- tetragonal Ir2PdY3 in P4/mmm, tetragonal: MACE-MPA-0 (machine-learned potential) K0 112 GPa
- hexagonal N2SbSc4Te in P-6m2, hexagonal: SevenNet-0 (machine-learned potential) K0 107 GPa
- rhombohedral Ge5Pb2Sn in R3m, rhombohedral: PET-MAD-S 1.6 (machine-learned potential) K0 42 GPa
- trigonal Cu3S5Sc3Se in P31m, trigonal: r²SCAN K0 65 GPa
- Mg3HgO4 in Cmmm: SevenNet-l3i5 (machine-learned potential) K0 152 GPa
- rhombohedral HfO6Pb2Ti in R3, rhombohedral: MACE-MPA-0 (machine-learned potential) (remark: doubtful: it relaxed to a cell whose proportions differ from the given one's by over 8%) K0 25 GPa
- tetragonal Cd5Ni4Pd2Zn in I4/mmm, tetragonal: SevenNet-0 (machine-learned potential) K0 121 GPa
- tetragonal RhY3Zn2 in P4/mmm, tetragonal: r²SCAN K0 77 GPa